DFT results

## TaVC2 (P4/mmm)
PW91 results
density of electronic states g(E) within roughly 0.2 eV on either side of the Fermi level: 0.515 states/eV per atom
mean magnitude of the group velocity on the Fermi surface: 5.083 10⁵ m/s

## WCrAs2Cl2 (P-6m2)
DFT-r2SCAN results
density of electronic states g(E) within roughly 0.2 eV on either side of the Fermi level: 0.571 states/eV per atom
spin polarization near the Fermi level: -12.40 %
maximum local spin moment: 1.611 μB

## Zr2CN (R-3m), +1% isotropic strain within the (0001) plane
LAK results
density of electronic states g(E) within roughly 0.2 eV on either side of the Fermi level: 0.234 states/eV per atom
mean magnitude of the group velocity on the Fermi surface: 8.696 10⁵ m/s

## SiGe (P63/mmc)
LDA (VWN) results
density of electronic states g(E) within roughly 0.2 eV on either side of the Fermi level: 0.351 states/eV per atom
mean magnitude of the group velocity on the Fermi surface: 11.69 10⁵ m/s

## Zn3PAs (Cmme)
MS2 results
density of electronic states g(E) within roughly 0.2 eV on either side of the Fermi level: 0.156 states/eV per atom

## ZrW2TiSi4 (Pmm2), P = 16 GPa
DFT (LDA) results
density of electronic states g(E) within roughly 0.2 eV on either side of the Fermi level: 0.364 states/eV per atom

## W3Mn (R-3m), in the W3Re lattice
DFT-PBE results
density of electronic states g(E) within roughly 0.2 eV on either side of the Fermi level: 0.829 states/eV per atom
mean magnitude of the group velocity on the Fermi surface: 4.166 10⁵ m/s
spin polarization near the Fermi level: 44.48 %
maximum local spin moment: 1.812 μB

## trigonal BaSi2 (P-3m1), -4.5% biaxial strain in the (0001) plane
DFT-r2SCAN results
density of electronic states g(E) within roughly 0.2 eV on either side of the Fermi level: 0.247 states/eV per atom
mean magnitude of the group velocity on the Fermi surface: 5.781 10⁵ m/s
energy relative to the unstrained structure: 50.00 meV/atom
average in-plane stress (tensile positive): -7.400 GPa

## SbBP2 (P-4m2)
DFT-PBE results
density of electronic states g(E) within roughly 0.2 eV on either side of the Fermi level: 0.326 states/eV per atom
mean magnitude of the group velocity on the Fermi surface: 7.690 10⁵ m/s

## Sr2TiFeO6 (Fm-3m)
DFT-PBEsol results
remark: doubtful
density of electronic states g(E) within roughly 0.2 eV on either side of the Fermi level: 0.322 states/eV per atom
spin polarization near the Fermi level: -98.84 %
maximum local spin moment: 1.559 μB

## HfZr2NbN4 (Cmmm), +2.25% biaxial strain in the (001) plane, other dimensions held
DFT-PBEsol results
density of electronic states g(E) within roughly 0.2 eV on either side of the Fermi level: 0.375 states/eV per atom
energy relative to the unstrained structure: 22.34 meV/atom
average in-plane stress (tensile positive): 13.60 GPa

## PtNiAgCu5 (Pmm2), uniaxial ε_[001] = +1.5%, ε_⊥ = 0
DFT-PBEsol results
density of electronic states g(E) within roughly 0.2 eV on either side of the Fermi level: 0.479 states/eV per atom
energy relative to the unstrained structure: 1.677 meV/atom
applied uniaxial stress (σ > 0 for tension): 3.144 GPa

## Ti2W2Cu (Cm)
DFT-PBEsol results
density of electronic states g(E) within roughly 0.2 eV on either side of the Fermi level: 1.028 states/eV per atom

## MoSi2-type AlAu2, in the MnAu2 lattice
DFT-PBEsol results
density of electronic states g(E) within roughly 0.2 eV on either side of the Fermi level: 0.242 states/eV per atom
mean magnitude of the group velocity on the Fermi surface: 11.43 10⁵ m/s

## FePd2Pt (Pmmm), in the FeCo2Pt lattice
DFT-r2SCAN results
density of electronic states g(E) within roughly 0.2 eV on either side of the Fermi level: 0.702 states/eV per atom
mean magnitude of the group velocity on the Fermi surface: 4.112 10⁵ m/s
spin polarization near the Fermi level: -36.03 %
maximum local spin moment: 3.150 μB

## Au3Ga3Sn2 (Pmm2)
DFT-PBE results
density of electronic states g(E) within roughly 0.2 eV on either side of the Fermi level: 0.475 states/eV per atom

## RuNiTi2 (P4/mmm), P = 6 GPa
revPBE results
density of electronic states g(E) within roughly 0.2 eV on either side of the Fermi level: 1.022 states/eV per atom

## 2H-NbSe2 (P63/mmc), +1% isotropic strain within the (0001) plane
r2SCAN+D3(BJ) results
density of electronic states g(E) within roughly 0.2 eV on either side of the Fermi level: 0.909 states/eV per atom
energy relative to the unstrained structure: 2.566 meV/atom
average in-plane stress (tensile positive): 1.953 GPa

## Li2Mg (Cmcm)
DFT-r2SCAN results
density of electronic states g(E) within roughly 0.2 eV on either side of the Fermi level: 0.452 states/eV per atom

## VMoS2Te2 (P-6m2)
DFT-PBE results
density of electronic states g(E) within roughly 0.2 eV on either side of the Fermi level: 0.615 states/eV per atom
spin polarization near the Fermi level: -38.32 %
maximum local spin moment: 0.625 μB

## stannite Cu2MnSnSe4 (I-42m)
DFT (LDA) results
density of electronic states g(E) within roughly 0.2 eV on either side of the Fermi level: 0.224 states/eV per atom
spin polarization near the Fermi level: 10.70 %
maximum local spin moment: 4.250 μB

## SnGe7 (R3m), +1.5% isotropic strain within the (0001) plane
DFT-PBE results
density of electronic states g(E) within roughly 0.2 eV on either side of the Fermi level: 0.065 states/eV per atom
energy relative to the unstrained structure: 4.530 meV/atom
average in-plane stress (tensile positive): 1.620 GPa

## SnMoO4 (Cmmm), +0.5% biaxial strain in the (001) plane
DFT-PBE results
density of electronic states g(E) within roughly 0.2 eV on either side of the Fermi level: 0.315 states/eV per atom
spin polarization near the Fermi level: 87.48 %
maximum local spin moment: 1.679 μB
energy relative to the unstrained structure: 0.398 meV/atom
average in-plane stress (tensile positive): 1.429 GPa

## LiPd2Sn (Fm-3m)
DFT-PBEsol results
density of electronic states g(E) within roughly 0.2 eV on either side of the Fermi level: 0.397 states/eV per atom
mean magnitude of the group velocity on the Fermi surface: 8.640 10⁵ m/s
orientationally averaged unscreened plasma frequency: 7.466 eV
orientation-averaged ρλ product: 8.123 10⁻¹⁶ Ω m²

## Os (P63/mmc), at 2.5 GPa
DFT (LDA) results
density of electronic states g(E) within roughly 0.2 eV on either side of the Fermi level: 0.572 states/eV per atom
mean magnitude of the group velocity on the Fermi surface: 8.259 10⁵ m/s

## Si5C4Sn (R3m)
revTPSS results
density of electronic states g(E) within roughly 0.2 eV on either side of the Fermi level: 0.220 states/eV per atom

## white tin (Sn)
DFT (LDA) results
density of electronic states g(E) within roughly 0.2 eV on either side of the Fermi level: 0.453 states/eV per atom
mean magnitude of the group velocity on the Fermi surface: 13.10 10⁵ m/s

## RuPt (R-3m), +1% biaxial strain in the (0001) plane, other dimensions held
LDA (VWN) results
density of electronic states g(E) within roughly 0.2 eV on either side of the Fermi level: 1.436 states/eV per atom
mean magnitude of the group velocity on the Fermi surface: 4.326 10⁵ m/s

## Hf2CN (R-3m), +1% uniaxial deformation along [0001]
DFT (LDA) results
density of electronic states g(E) within roughly 0.2 eV on either side of the Fermi level: 0.226 states/eV per atom
mean magnitude of the group velocity on the Fermi surface: 9.062 10⁵ m/s
energy relative to the unstrained structure: 1.450 meV/atom
applied uniaxial stress (σ > 0 for tension): 4.400 GPa

## PtAuSn8 (C222)
DFT-r2SCAN results
density of electronic states g(E) within roughly 0.2 eV on either side of the Fermi level: 0.363 states/eV per atom

## IrCu5 (C2/m)
DFT-r2SCAN results
density of electronic states g(E) within roughly 0.2 eV on either side of the Fermi level: 0.533 states/eV per atom

## TaMoSe4 (P-6m2), -2.25% (0001) biaxial strain, out-of-plane dimension fixed
vdW-DF-cx results
density of electronic states g(E) within roughly 0.2 eV on either side of the Fermi level: 0.444 states/eV per atom